First-principles data

| compound | space group | case | functional | remark | result |
|---|---|---|---|---|---|
| Si40O40N18C10H14 model of amorphous SiOCN with 11 at.% hydrogen | - | one HCl molecule, most stable location in one simulation box, center-to-nearest-atom distance in undisturbed glass: 2.77 Å, shortest contact: H···O 1.99 Å | r²SCAN+rVV10 | not checked against measurements; the glass is a bond-switching model; for the intact gas, which may also react with the glass | gas insertion energy E_ins (w.r.t. the free gas, negative for binding) -0.56 eV; change in zero-point energy on dissolution 0.05 eV |
| trinickel aluminide | Pm-3m | B(i), lowest-energy site, B coordinated by 6 Ni, relative to α-rhombohedral B | RPBE on rescaled r²SCAN geometries | not checked against measurements; run without spin, though r2SCAN would give the crystal moments | heat of solution without zero-point correction -0.86 eV |
| amorphous Si2N2O | - | one H2 molecule, at one cell's lowest site, centred 2.73 Å from the nearest atom of the undisturbed glass, closest contact H to O 2.57 Å | r²SCAN+rVV10 | not checked against measurements; a learned potential made the glass | gas insertion energy E_ins (w.r.t. the free gas, negative for binding) -0.12 eV; change in zero-point energy on dissolution 0.09 eV |
| excess Ru atom in non-crystalline HfSiO4 | - | in the 0 charge state, mean over the most stable site of each cell | HSE06 on r²SCAN geometries | not checked against measurements; a learned potential made the glass | solution energy referenced to the isolated Ru atom -1.97 eV |
| organosilicate glass (SiCOH) with one methyl group to three Si (modelled as Si30C10O55H30) | - | one He atom, at one cell's lowest site, centred 3.09 Å from the nearest atom of the undisturbed glass, closest contact He to H 3.10 Å | rev-vdW-DF2 on r²SCAN+rVV10 geometries | not checked against measurements; the glass is a bond-switching model | gas insertion energy E_ins (w.r.t. the free gas, negative for binding) -0.05 eV |
| NbN | P-6m2 | interstitial Al | optB86b-vdW on r²SCAN geometries | not checked against measurements | E_sol(Al) vs. bulk Al 7.62 eV |
| tungsten semicarbide | P-31m | Cu(C), lowest-energy inequivalent site, rich limits bounded by the elemental phases or spontaneous vacancy formation, competing compounds not considered | optB86b-vdW on r²SCAN geometries | not checked against measurements | solution energy of Cu under W-rich conditions, relative to bulk Cu 3.30 eV; solution energy of Cu under C-rich conditions, relative to bulk Cu 3.46 eV |
| dimolybdenum carbide | Pbcn | hydrogen trapped by the carbon vacancy, H coordinated by 6 Mo, vacancy formation energy included, H referenced to H2 gas and removed C to elemental C | PBEsol on rescaled r²SCAN geometries | not checked against measurements | heat of solution without zero-point correction 0.41 eV; dissolution energy with r2SCAN zero-point correction 0.45 eV |
| Si36N22C28H54 model of a-SiCN:H at 39 at% H | - | one Xe atom, most stable location in one simulation box, center-to-nearest-atom distance in undisturbed glass: 2.69 Å, shortest contact: Xe···H 2.78 Å | r²SCAN on r²SCAN+rVV10 geometries | not checked against measurements; the glass is a bond-switching model | gas insertion energy E_ins (w.r.t. the free gas, negative for binding) 0.12 eV |
| niobium metal | Im-3m | C(i), lowest-energy site, C coordinated by 6 Nb, C from CH4 with H2 released | DFT-r2SCAN | this method missed its lab check on heats of solution | heat of solution without zero-point correction 0.26 eV; E_sol (with ZPE) -0.30 eV |
| trinickel silicide | Pm-3m | boron trapped by the nickel vacancy, B neighbouring 8 Ni and 4 Si, vacancy creation included, B dissolved from rhombohedral α-B, Ni removed to its elemental phase | PBEsol on rescaled r²SCAN geometries | not checked against measurements | heat of solution without zero-point correction 0.97 eV |
| Ru2Al3 | I4/mmm | interstitial N, most stable site, N next to 2 Al and 4 Ru, N taken from NH3 with release of H2 | r²SCAN+rVV10 on rescaled r²SCAN geometries | not checked against measurements | heat of solution without zero-point correction 1.25 eV; dissolution energy with r2SCAN zero-point correction 0.84 eV |
| excess Rh atom in non-crystalline Al2O3 | - | in the 0 charge state, mean over the most stable site of each cell | r²SCAN+rVV10 on r²SCAN geometries | not checked against measurements; a learned potential made the glass | insertion energy relative to bulk Rh 3.13 eV; solution energy referenced to the isolated Rh atom -2.66 eV |
| scandium trialuminide | Pm-3m | argon trapped by the scandium vacancy, Ar coordinated by 12 Al, vacancy formation energy included, Ar referenced to Ar gas and removed Sc to elemental Sc | RPBE on rescaled r²SCAN geometries | not checked against measurements | heat of solution without zero-point correction 6.22 eV; dissolution energy with r2SCAN zero-point correction 6.26 eV |
| amorphous SiO2 (densified) | - | one NO molecule, most stable location in one simulation box, center-to-nearest-atom distance in undisturbed glass: 2.58 Å, shortest contact: N···O 2.68 Å | r²SCAN on r²SCAN+rVV10 geometries | not checked against measurements; the glass is a bond-switching model; the search can miss sites where the gas takes an electron or reacts | gas insertion energy E_ins (w.r.t. the free gas, negative for binding) 0.10 eV |
| amorphous AlN | - | one Ar atom, at one cell's lowest site, centred 0.78 Å from the nearest atom of the undisturbed glass, closest contact Ar to Al 2.52 Å | PBE0-D3(BJ) on r²SCAN+rVV10 geometries | not checked against measurements; a learned potential made the glass; bonds of the glass change | gas insertion energy E_ins (w.r.t. the free gas, negative for binding) 2.69 eV |
| rhodium aluminide | Pm-3m | nitrogen trapped by the rhodium vacancy, 4 Al and 1 Rh around the N atom, energy to form the vacancy counted, N2 gas as the N source, removed Rh placed in a pure Rh reservoir | r²SCAN+rVV10 on rescaled r²SCAN geometries | not checked against measurements | heat of solution without zero-point correction 2.45 eV; dissolution energy with r2SCAN zero-point correction 2.48 eV |
| pentatitanium trisilicide | P63/mcm | Ni(Si) | PBEsol on r²SCAN geometries | not checked against measurements; a lower electronic state may exist | E_sol(Ni), μ_Ni = E_bulk(Ni), μ_Si = E_bulk(Si) 1.81 eV |
| excess B atom in non-crystalline Ta50Si20N30 | - | relaxed from the largest voids, site-averaged | RPBE on r²SCAN geometries | not checked against measurements; a learned potential made the glass; the glass settled further at some sites | insertion energy relative to bulk B 0.41 eV |
| MoSi2 | I4/mmm | W on Si's site, rich limits set by the pure elements or spontaneous vacancies, ignoring other compounds | DFT-r2SCAN | not checked against measurements; may not be converged with the cell's size | solution energy of W under Mo-rich conditions, relative to bulk W 3.01 eV; solution energy of W under Si-rich conditions, relative to bulk W 3.72 eV |
| excess Al atom in non-crystalline NbN | - | relaxed from the largest voids, site-averaged | DFT-r2SCAN | not checked against measurements; a learned potential made the glass; the glass settled further at some sites | insertion energy relative to bulk Al -0.11 eV |
| glassy HfSiO4 | - | one Kr atom, most stable location in one simulation box, center-to-nearest-atom distance in undisturbed glass: 2.59 Å, shortest contact: Kr···O 2.82 Å | PBE0-D3(BJ) on r²SCAN+rVV10 geometries | not checked against measurements; a learned potential made the glass | gas insertion energy E_ins (w.r.t. the free gas, negative for binding) 0.23 eV |
| dimolybdenum nitride | I41/amd | Cu(N) | optB86b-vdW on r²SCAN geometries | not checked against measurements; the host's order may not be its lowest; the perfect host can distort, which makes this less sure | defect formation energy of dissolved Cu, chemical potentials set by bulk Cu and N2 4.62 eV |
| excess Zn atom in non-crystalline Si4O5N2 | - | charge state +2, E_F at midgap, averaged over the lowest-energy site of each cell | r²SCAN+rVV10 on r²SCAN geometries | not checked against measurements; a learned potential made the glass | insertion energy relative to bulk Zn 2.14 eV; solution energy referenced to the isolated Zn atom 0.45 eV |
| excess Mo atom in non-crystalline AlN | - | charge state +1, E_F at midgap, averaged over the lowest-energy site of each cell | DFT-r2SCAN | not checked against measurements; a learned potential made the glass | insertion energy relative to bulk Mo 3.32 eV; solution energy referenced to the isolated Mo atom -2.30 eV |
| zirconium monocarbide | Fm-3m | Ru(Zr), chemical potentials bounded by the elemental phases or spontaneous vacancy formation, competing compounds not considered | optB86b-vdW on r²SCAN geometries | not checked against measurements | solution energy of Ru under Zr-rich conditions, relative to bulk Ru 3.41 eV; solution energy of Ru under C-rich conditions, relative to bulk Ru 2.22 eV |
| nickel monosilicide | Pnma | Ag(Ni), chemical potentials bounded by the elemental phases or spontaneous vacancy formation, competing compounds not considered | DFT-r2SCAN | not checked against measurements | solution energy of Ag under Ni-rich conditions, relative to bulk Ag 2.62 eV; solution energy of Ag under Si-rich conditions, relative to bulk Ag 1.68 eV |
| titanium disilicide | Fddd | W(i) | PBEsol on r²SCAN geometries | not checked against measurements; it pushes an atom of Ti off its site | E_sol(W) vs. bulk W 3.35 eV |
| Ti2AlC | P63/mmc | interstitial O, most stable site, O next to 3 Al and 2 Ti, O taken from O2 gas | r²SCAN+rVV10 on rescaled r²SCAN geometries | not checked against measurements | heat of solution without zero-point correction -4.17 eV; dissolution energy with r2SCAN zero-point correction -4.15 eV |
| AlOs | Pm-3m | carbon trapped by the osmium vacancy, C with 2 Al and 3 Os neighbors, including vacancy formation, C and Os chemical potentials from diamond and pure Os | RPBE on rescaled r²SCAN geometries | not checked against measurements | heat of solution without zero-point correction 2.59 eV |
| CuAl2 | I4/mcm | Ga on Cu's site, rich limits set by the pure elements or spontaneous vacancies, ignoring other compounds | PBEsol on r²SCAN geometries | not checked against measurements | solution energy of Ga under Cu-rich conditions, relative to bulk Ga 0.69 eV; solution energy of Ga under Al-rich conditions, relative to bulk Ga 0.17 eV |
| excess Mo atom in non-crystalline Zn2SiO4 | - | charge state +1, E_F at midgap, averaged over the lowest-energy site of each cell | r²SCAN+rVV10 on r²SCAN geometries | not checked against measurements; a learned potential made the glass; an electronic state is unsure | insertion energy relative to bulk Mo 0.82 eV; solution energy referenced to the isolated Mo atom -5.17 eV |